Calculated properties

formula  symmetry  method  net magnetization [μ_B/atom]
Sn4Zn2As5  P-3m1  r2SCAN+rVV10  0.00
WZnO4  P2/c  r2SCAN+rVV10  0.00